First-principles data

In₂S₃ in Fddd, neutral In vacancy (V(In)) (site 1 of 2), 40-atom cell by PBEsol (remark: doubtful: the cell isn't fully relaxed) => total magnetization of the cell 1.643 μB, largest local spin magnetic moment μ_spin 0.387 μB
ordered GaTe₀.₃₇₅Se₀.₅S₀.₁₂₅ in P1, Bi incorporated on the Se sublattice (Bi(Se)) (site 3 of 4), 1 in 8 by TASK (remark: doubtful: the moment doesn't fit the electron count, so bands are partly filled on this k-mesh) => total magnetization of the cell 0.556 μB, largest local spin magnetic moment μ_spin 0.172 μB
MgTe in R-3m, Bi incorporated on the Mg sublattice (Bi(Mg)), 1 in 14 by rSCAN => total magnetization of the cell 1 μB, largest local spin magnetic moment μ_spin 0.335 μB
Sr₆PdNi in P-31c, neutral antisite Ni on the Pd sublattice (Ni(Pd)), 32-atom cell by optB88-vdW (remark: doubtful) => total magnetization of the cell 0.106 μB, largest local spin magnetic moment μ_spin 0.004 μB
scheelite-type CaMoO4 in I41/a, Ta substituting for Mo, 1 in 8 by PBEsol => total magnetization of the cell 1 μB, largest local spin magnetic moment μ_spin 0.119 μB
scheelite-type ZrGeO₄, Rh incorporated on the Zr sublattice (Rh(Zr)), 1 in 8 by SCAN+rVV10 => total magnetization of the cell 0.999 μB, largest local spin magnetic moment μ_spin 0.656 μB
ZrGeSiN₄ in I2₁2₁2₁, Al incorporated on the Ge sublattice (Al(Ge)), 1 in 4 by r2SCAN+D3(BJ) => total magnetization of the cell 0.924 μB, largest local spin magnetic moment μ_spin 0.210 μB
InAl₅P₂As₄ in P3m1, neutral P vacancy (V(P)) (site 2 of 2), 48-atom cell by r2SCAN (remark: doubtful: the moment doesn't fit the electron count, so bands are partly filled on this k-mesh) => total magnetization of the cell 0.778 μB, largest local spin magnetic moment μ_spin 0.052 μB
cubic CaSiO3 perovskite in Pm-3m, Be substituting for Si, 1 in 7 by r2SCAN+rVV10 (remark: doubtful: the moment doesn't fit the electron count, so bands are partly filled on this k-mesh) => total magnetization of the cell 1.263 μB, largest local spin magnetic moment μ_spin 0.093 μB
Li₃BrI₂ in Imm2, Se incorporated on the I sublattice (Se(I)), 1 in 18 by optB88-vdW => total magnetization of the cell 1 μB, largest local spin magnetic moment μ_spin 0.708 μB
ordered Mg₀.₅Cd₀.₂₅Zn₀.₂₅Te in I-42m, neutral Cd vacancy (V(Cd)), 32-atom cell by SOGGA (remark: doubtful: the moment doesn't fit the electron count, so bands are partly filled on this k-mesh) => total magnetization of the cell 1.494 μB, largest local spin magnetic moment μ_spin 0.202 μB
Pb₃CdSe₃Te in R3m, neutral antisite Pb on the Te sublattice (Pb(Te)), 32-atom cell by TASK => total magnetization of the cell 1.992 μB, largest local spin magnetic moment μ_spin 0.455 μB